Computed values

We ran r2SCAN+rVV10 on ScBeRbTe3 in Cmcm and found that its calculated least direct gap with spin-orbit coupling is 1.01 eV. When CuLi3I4 in I-42m is calculated with r2SCAN+rVV10, the calculated least direct gap with spin-orbit coupling is 3.26 eV. We ran r2SCAN+rVV10 on Cs2GeTe2S in C2/m and found that its calculated least direct gap with spin-orbit coupling is 1.62 eV. We ran r2SCAN+rVV10 on Au2SiS3 in Pnnm and found that its calculated least direct gap with spin-orbit coupling is 1.35 eV. When Li3TeO4H in P2_1/m is calculated with r2SCAN+rVV10, the calculated least direct gap with spin-orbit coupling is 4.25 eV. We ran r2SCAN+rVV10 on AgTeSe in P1 and found that its calculated least direct gap with spin-orbit coupling is 0.43 eV. When AcYNa2F8 in I-4m2 is calculated with DFT-r2SCAN, the calculated least direct gap with spin-orbit coupling is 7.35 eV. We ran DFT-r2SCAN on Bi8La10O27 in P1 and found that its calculated least direct gap with spin-orbit coupling is 1.52 eV. We ran r2SCAN+rVV10 on AuCs3IBr in P2_1/m and found that its calculated least direct gap with spin-orbit coupling is 0.83 eV. We ran DFT-r2SCAN on Na2BaPtH8 in P-3m1 and found that its calculated least direct gap with spin-orbit coupling is 2.52 eV. When SrHg2Br6 in C2/m is calculated with r2SCAN+rVV10, the calculated least direct gap with spin-orbit coupling is 1.79 eV. We ran r2SCAN+rVV10 on SrBa4Te5 in I4/mmm and found that its calculated least direct gap with spin-orbit coupling is 1.68 eV.